{"formula": "clean Si0.5Ge0.5(100)-p(2×2) with buckled dimers", "case": "surface Si atom (bonded to 3 Ge, and to F of the adsorbate; 0.5 Å below the adsorbate-free surface's top heavy atom) beside reacted BF3 (split into BF2 (on Ge) and F (on Si)), coverage 0.82 per nm²", "xc": "r2SCAN ΔSCF on r2SCAN+rVV10 geometries", "remark": "its lab check passed, but had no case like this; one random arrangement of the alloy; other products may be lower", "core-level Si 2p3/2 binding energy (from the vacuum level of the adsorbate-free surface, calibrated to one measured line) [eV]": 105.27, "core-level Si 2p3/2 binding-energy shift (relative to the substrate's own line) [eV]": 1.06, "initial-state part of the Si 2p3/2 shift (relative to the substrate's own line) [eV]": 0.72, "final-state (screening) part of the Si 2p3/2 shift (relative to the substrate's own line) [eV]": 0.34}